r²SCAN run on Sr₅Ta₂O₁₀ (strontium tantalum oxide) [Cmc2₁], (100) surface finished: surface energy = 0.79 J/m2
r²SCAN run on normal spinel MgAl₂O₄, (110) surface finished: surface energy = 2.06 J/m2; vs observed: MgAl2O4 (spinel, Fd-3m): mean surface energy 1.8 J/m² (surface enthalpy, derived indirectly, oxide melt solution calorimetry)
r²SCAN run on BaAl₄O₇ (barium aluminum oxide) [C2/c], (101̄) surface finished: surface energy = 1.36 J/m2
r²SCAN run on intermetallic Sc₁₂Co₆Al [Im3̄], (411) surface finished: surface energy = 1.58 J/m2
r²SCAN run on 6H-SiC, (101̄1) surface (remark: may be polar) finished: surface energy = 3.50 J/m2; vs observed: SiC (phase not stated): mean surface energy 2.8 J/m² (ceramic)
r²SCAN run on Er3TlS [Pnma], (101) surface finished: surface energy = 1.10 J/m2
r²SCAN run on intermetallic MgZr₅In₃ [P6₃/mcm], (0001) surface finished: surface energy = 1.59 J/m2
r²SCAN+rVV10 run on CuIn₅Te₈ (copper indium telluride) [C2], (021) surface (remark: may be polar) finished: surface energy = 0.52 J/m2